Task: estimate the GLLB-SC result for an atomically thin sheet of Mo1 Se1 Te1 (P-3m1) (4-layer stack).
Answer: calculated lowest direct bandgap 1.517 eV

Q: What does LDA give for Sn3ZnO4 (Pmm2) (remark: without LO-TO splitting)?
A: The highest-frequency Γ mode without LO–TO splitting is 562 cm^-1.

Task: estimate the r²SCAN result for the (100) surface of ScTaO4 (Cmmm) (6.7 Å film).
Answer: γ_surf 1.60 J m⁻²

Task: estimate the TPSS result for arsenic at the sulfur position in a sheet of Ga1 S1 (+1.2% in-plane biaxial strain, 25% As doping) (remark: doubtful: the moment doesn't fit the electron count, so bands are partly filled on this k-mesh).
Answer: total spin magnetic moment of the cell 0.662 Bohr magnetons and largest on-site spin moment 0.122 Bohr magnetons